First-principles data

| compound | symmetry | case | theory | result |
|---|---|---|---|---|
| CsC8 | P6/mmm | - | DFT-r2SCAN | average DOS within approximately ±0.2 eV of the Fermi level 0.208 states/eV per atom |
| potassium aluminate (KAlO<sub>2</sub>) | C2 | - | DFT-PBEsol | low-frequency dielectric constant 6.3 |
| Ca<sub>2</sub>SCl<sub>2</sub> | P-3m1 | - | DFT (LDA) | G<sub>VRH</sub> 17.14 GPa; E<sub>VRH</sub> 43.41 GPa; elastic tensor component C<sub>11</sub> 74.59 GPa; elastic tensor component C<sub>12</sub> 23.66 GPa; elastic tensor component C<sub>13</sub> 19.81 GPa |
| TaWSi<sub>2</sub>As<sub>2</sub> | P4mm | - | PET-OMAD-S (machine-learned potential) | volume per atom 15.5 Å³/atom |
| LuTeCl | P4/nmm | on the lattice of CeTeCl | DFT-HSE06 | calculated minimum vertical band gap 1.632 eV |
| TaOs<sub>2</sub>In | Fm-3m | - | DFT (LDA) | volume per atom 15.7 Å³/atom |
| RbAu<sub>3</sub>S<sub>2</sub> | P-3m1 | in the RbAu<sub>3</sub>Se<sub>2</sub> lattice | DFT-r2SCAN | calculated energy band gap 2.22 eV |
| Zn3SSe2 | I-4m2 | +1.6% biaxial strain in the (001) plane | DFT-HSE06 | calculated energy band gap 2.58 eV |